DFT (r2SCAN) gives a (11-20)-oriented rhombohedral HfZrCN surface (R3m) (6.5 Å film) (remark: doubtful) a density of states N(E) averaged over approximately E_F ± 0.2 eV of 0.468 states/eV per atom.